DFT results

The recoil ejection of O from the surface of bare (110) surface of rutile TiO<sub>2</sub> (primary knock-on atom O in the topmost position, 2 O–Ti bonds to the slab, directed along the normal toward vacuum, 1.15 nm² cell, 0 K) was studied in r2SCAN molecular dynamics (remark: not checked against measurements; from the kinematics of one elastic head-on hit from behind, so not a sputtering threshold), where its minimum He ion energy needed to transfer the threshold recoil energy equals 13.5 eV, its minimum Ne ion energy needed to transfer the threshold recoil energy equals 8.77 eV, its minimum Ar ion energy needed to transfer the threshold recoil energy equals 10.6 eV, its minimum Kr ion energy needed to transfer the threshold recoil energy equals 16.1 eV, its minimum Xe ion energy needed to transfer the threshold recoil energy equals 22.3 eV and its electron beam energy at the knock-on threshold equals 59.6 keV.